DFT results

isolated Cr adatom at a close-packed step edge of Pt(100)
functional: r²SCAN+rVV10
nearest-neighbor Pt distance at the step foot: 2.52 angstrom
Bader charge at the foot of the step: 1.04 e
magnitude of the Hirshfeld spin moment at the step's foot: 3.57 μB